Within PET-OMAD-S+D3(BJ) (machine-learned potential), Hf2ZrS6 [P-31m, #162] is found to have an energy relative to the composition-weighted average of HfS2 and ZrS2 in their P-3m1 forms of 0.428 meV atom⁻¹. HfZr2S6 [P-31m] was studied in DFT-LDA (remark: doubtful: it includes the strain energy of another functional's geometry), where its energy relative to the composition-weighted average of HfS2 and ZrS2 in their P-3m1 forms equals 0.360 meV atom⁻¹.